- rhombohedral Ga$_{2}$TeSe (R3m, No. 160): G0W0@r2SCAN (with r2SCAN's spin-orbit coupling added) calculated G0W0+SOC direct band gap 1.38 eV, calculated G0W0+SOC direct–fundamental gap difference 0.00 eV